First-principles data

At the r²SCAN level, MgMn₃Te₄ in P4̄m2 shows a largest atomic spin magnetic moment of 4.173 Bohr magnetons.